Calculated properties

## amorphous InGaZnO4 of low density (5.53 g/cm³), In atom (with a share of the trapped electrons; neighbours O at 2.14, 2.16 and 2.18 Å; nearest metal Zn at 2.54 Å; 2.04 Å from the defect) at an O vacancy holding one H (charge -1; as H on metal; the missing O was bonded to 2 In, 1 Ga and 1 Zn; nearest metals Zn at 1.6 Å, In at 2.0 Å, In at 2.7 Å, Ga at 3.3 Å and Zn at 3.4 Å)
HSE06 ΔSCF on r²SCAN geometries results
remark: not checked against measurements; a learned potential made the glass; metals trap two of the electrons, and in HSE06 such forms are almost never as stable as charge +1; includes a lasting rearrangement of the glass; without the cell's charged background, about 0.2 eV higher per unit of positive charge
In 3d chemical shift in binding energy, referenced to the average of all In sites in the defect-free film: -0.38 eV